crystal & symmetry & functional & result \\
\hline
L12 MnPt3 & Pm-3m & DFT (r2SCAN) & crystallographic density D$_{x}$ 17.79 g/cm3; energy relative to competing phases -40 meV per atom; energy of cohesion 5.56 eV per atom; electronic density of states at the Fermi level N(E$_{F}$) 0.72 per eV per atom \\
CdSb$_{2}$O$_{6}$ & P312 & DFT (r2SCAN) & net magnetic moment μ 0.00 Bohr magnetons per atom \\
LiTiAl$_{6}$ & P4/mmm & DFT (r2SCAN) & average volume per atom 15.7 Å^3/atom \\
La2Mo2O9 & P1 & DFT (r2SCAN) & net magnetic moment μ 0.00 Bohr magnetons per atom \\